formula	case	method	remark	cant angle of the chains from the surface normal [°]
adsorbate-free W(110) surface	ordered monolayer of the carboxylic acid C19H38O2 (R-COOH → RCOO* + ½ H2, R = octadecyl), 1-molecule cell, 3.54 molecules/nm²	rev-vdW-DF2	this kind of calculation missed its lab check; such tilts were far too large; a carboxylate has bent over, and binds through its carbon too	53
β-Si₃N₄(0001) with OH at 6.0 × 10¹⁴ cm⁻² and NH at 6.0 × 10¹⁴ cm⁻²	ordered monolayer of the aminosilane C16H21NSi (O-H* + R-SiMe2(NMe2) → O-SiMe2R* + HNMe2, R = biphenyl-4-yl), 1-molecule cell, 2 molecules/nm²	rev-vdW-DF2	this kind of calculation missed its lab check; such tilts were far too large	56
adsorbate-free Mo(110) surface	ordered monolayer of the thiol C12H26S (R-SH → RS* + ½ H2, R = dodecyl), 1-molecule cell, 3.58 molecules/nm²	rev-vdW-DF2	this kind of calculation missed its lab check; such tilts were far too large	49
(1̄11) face of bare monoclinic HfO₂	ordered monolayer of the thiol C11H25NS (R-SH → RS* + H*, R = 11-aminoundecyl, H* on a surface anion), 1-molecule cell, 2.29 molecules/nm²	rev-vdW-DF2	this kind of calculation missed its lab check; such tilts were far too large	67
(001) face of bare monoclinic WO₃	ordered monolayer of the phosphonic acid C12H24F3O3P (R-PO(OH)2 → RPO3H* + H*, R = 12,12,12-trifluorododecyl, H* on a surface anion), 1-molecule cell, 1.84 molecules/nm²	rev-vdW-DF2	this kind of calculation missed its lab check; such tilts were far too large; protons moved, so the layer isn't quite the equation's product	69
bare Cu(111)	ordered monolayer of the alkyne C6H10 (R-C≡CH → RCC* + ½ H2, R = butyl), 3.64 molecules per nm², 1 per cell	rev-vdW-DF2	this kind of calculation missed its lab check; such tilts were far too large	66
adsorbate-free Co(0001) surface	ordered monolayer of the carboxylic acid C5H10O2 (R-COOH → RCOO* + ½ H2, R = butyl), 1-molecule cell, 3.81 molecules/nm²	rev-vdW-DF2	this kind of calculation missed its lab check; such tilts were far too large	56
clean α-Al₂O₃(0001) surface	ordered monolayer of the carboxylic acid C13H10O2 (R-COOH → RCOO* + H*, R = biphenyl-4-yl, H* on a surface anion), 1-molecule cell, 2.56 molecules/nm²	rev-vdW-DF2	this kind of calculation missed its lab check; such tilts were far too large	47
adsorbate-free Ru(0001) surface	ordered monolayer of the alcohol C18H38O (R-OH → RO* + ½ H2, R = octadecyl), 1-molecule cell, 3.97 molecules/nm²	rev-vdW-DF2	this kind of calculation missed its lab check; such tilts were far too large	46